DFT results

DFT-r2SCAN predicts that an O atom (bonded to 1 In and 2 Ga; 3.32 Å from the defect) at interstitial H (charge +1; as a hydroxyl; nearest metals Zn at 2.4 Å, In at 2.6 Å, In at 2.7 Å, Ga at 2.9 Å and In at 3.4 Å) in amorphous InGaZnO4 of low density (5.53 g/cm³) (remark: such values missed their lab check; a learned potential made the glass; includes a lasting rearrangement of the glass) has a ¹⁷O quadrupolar coupling constant C_Q of 5.86 MHz and a quadrupolar asymmetry parameter η_Q of 0.33.